Calculated properties

Ga$_3$P$_3$Te$_4$Se$_2$ (space group P$\bar{1}$) by DFT-PBEsol -> lowest ω$_{opt}$(Γ) (< 0 if imaginary) -123.9 cm^-1
cubic ordered Rb₀.₂₅Li₁.₇₅O (space group P-43m, cubic) by MACE-MPA-0 (machine-learned potential) -> cell volume per atom 10.8 A^3/atom
Rb$_2$BiSbO$_4$ (space group C2) by DFT-PBEsol -> computed bandgap energy 1.97 eV
MgPb$_2$SnSeS$_3$ (space group Pm) by DFT (r2SCAN) -> ρ$_{calc}$ 6.148 g/cm³, average nearest-neighbor distance 2.787 Å, lattice parameter a 7.121 Å, unit-cell parameter b 4.080 Å, lattice parameter c 7.215 Å, interaxial angle β in the conventional cell 109.3 °
TaV$_2$N$_3$ (space group R32) by r2SCAN+SOC -> cell volume per atom 9.3 A^3/atom
Zn7S2Se2Te3 (space group C2/m) by DFT (r2SCAN) -> lowest ω$_{opt}$(Γ) (< 0 if imaginary) -67.87 cm^-1
ZnAlAsS (space group R3m) by mBEEF (remark: doubtful: the cell isn't fully relaxed) -> hole effective mass (harmonic mean over directions) 0.321 m_0
TlInSe$_2$ (space group R3m) by DFT-PBEsol -> E$_{form}$ -0.48 eV atom⁻¹
InGa$_2$AlP$_4$ (space group P$\bar{4}$m2), +1% equibiaxial strain in (001), other strain components zero by DFT (r2SCAN) -> average nearest-neighbor distance 2.409 Å, shortest P nearest-neighbour distance 2.389 Å, longest P bond length in the first coordination shell 2.534 Å
In$_2$Ga$_2$P$_3$As (space group Cmm2), fixed In$_2$Ga$_2$P$_3$Sb cell by HISS+SOC -> computed bandgap energy 1.36 eV
YZn2Ga2 (space group I4/mmm) by vdW-DF3-opt2 -> E$_{form}$ -0.44 eV atom⁻¹
Cd2HgBe2S5 (space group R3m) by MACE-MPA-0 (machine-learned potential) (remark: without LO-TO splitting) -> highest-frequency Γ mode without LO–TO splitting 585 cm^-1